Simulation summary

We ran r2SCAN on Pb1 Rb1 (space group #142) and found that its electron density-of-states effective mass is 0.98 m0, its effective density of states at the conduction band edge at 300 K is 2.4e+19 cm^-3, its ΔE to next CB is 0.00 eV, its effective hole mass is 0.55 m0, its hole DOS effective mass is 0.47 m0 and its valence band effective density of states Nv at 300 K is 8.1e+18 cm^-3.
We ran r2SCAN+rVV10 on Mo1 S1 Se2 Te1 W1 (space group #156) and found that its mean Bader atomic volume of tungsten is 15.1 Å^3, its mean Bader atomic volume of molybdenum is 13.6 Å^3, its mean Bader atomic volume of tellurium is 27.2 Å^3, its mean Bader atomic volume of selenium is 24.2 Å^3 and its mean Bader atomic volume of sulfur is 22.5 Å^3.
When barium tantalum oxynitride (BaTaO2N) (space group #99) is calculated with HSE06, the computed smallest direct band-gap energy Eg,dir is 2.77 eV, the computed SOC-corrected band gap is 2.58 eV and the computed minimum direct band gap with spin-orbit coupling is 2.74 eV. Experimentally, BaTaO2N (perovskite, Pm-3m) has an optical gap of 1.9 eV (powder, 298 K, diffuse reflectance onset).
When C10H6Cd2O10 (space group C2/c) is calculated with r2SCAN+rVV10, the energy above the hull (EAH) is 136 meV atom⁻¹, the energy of cohesion is 5.20 eV per atom and the mass per unit volume is 3.05 g/cm3.